First-principles data

TiO2 in the rutile structure with Al on 2 of the Ti sites and 1 O site left vacant in 12 formula units (one quasi-random cell, stress-free, space group P1, the ideal rutile cell's axes a ≤ b) was studied in DFT (PBEsol) (remark: not checked against measurements), where its a-axis length equals 4.566 Å, its b lattice parameter equals 4.567 Å, its unit-cell dimension c equals 2.941 Å, its volume per formula unit equals 30.66 Å3 and its greatest deviation of any interaxial angle from 90° equals 1.3 degrees.

Ag on Si's site in alpha-quartz SiO2 (space group P3221) was studied in G₀W₀@r2SCAN + r2SCAN relaxation energies (remark: less sure for a partly filled d or f shell; the host's gap may be too narrow; not converged with the cell's size; not checked against measurements), where its acceptor level (0/−) above E_v equals 3.92 eV.